Calculations on Co(CO)3(NO) on unpassivated, bare Co(0001) (molecular adsorbate, areal density 1.19 nm⁻²) with vdW-DF2 yield a shortest interfacial N-Co bond, adsorbate N to substrate Co of 1.86 Å.